LaB6 (space group Pm-3m) was studied in PBEsol, where its Poisson's ratio (Hill average) equals 0.205, its longitudinal speed of sound in a polycrystal equals 8.627 km/s, its transverse speed of sound in a polycrystal equals 5.257 km/s and its elastic Debye temperature equals 800.7 K. When it is measured, the Poisson's ratio is 0.2 and the Debye temperature is 885 K.
trigonal Hf$_3$S$_5$Te (space group No. 156) (+3% shear strain between [11-20] and [0001]) was studied in r2SCAN+D3(BJ), where its density of states within about 0.2 eV of the Fermi level equals 0.188 states/eV per atom, its energy relative to the unstrained cell equals 0.657 meV/atom and its shear stress equals 0.295 GPa.